First-principles data

Calculations on the reaction Se-Se + HF → Se-F + H-Se of one molecule with one Se-Se bond in non-crystalline As$_{2}$Se$_{3}$ (at one 2.37 Å bond picked as typical, with the attacked Se bonded to 1 Se and 1 As, and the leaving Se to 1 Se and 1 As at an angle of 90° to the bond, before the molecule comes) with r2SCAN+rVV10 (remark: a learned potential made the glass) yield a net Bader charge of the selenium atom under attack of -0.18 e and a partial charge (Bader) on the leaving Se of -0.18 e.

With r2SCAN+rVV10, we obtain for the reaction Se-Se + HBr → Se-Br + H-Se of one molecule with one Se-Se bond in non-crystalline GeSe$_{2}$ (at one 2.41 Å bond picked for a low transition state, with the attacked Se bonded to 1 Ge and 1 Se, and the leaving Se to 1 Ge and 1 Se at an angle of 86° to the bond, in the product) (remark: a learned potential made the glass) a net Bader charge of the selenium atom under attack of -0.09 e, a partial charge (Bader) on the leaving Se of -0.20 e, a Bader charge of the bromine from the molecule of -0.24 e and a Bader charge of the transferred hydrogen of -0.03 e.